Simulation summary

Crystal  System  Functional  Remark  QCC C_Q for In-115 [MHz]
amorphous phase of InGaZnO4 (270 K/ps quench)  In atom (bonded to 6 O at 2.12 to 2.44 Å), quenched sample no. 4, free of defects  LAK on r²SCAN geometries  such values missed their lab check, which had only other elements; a learned potential made the glass  218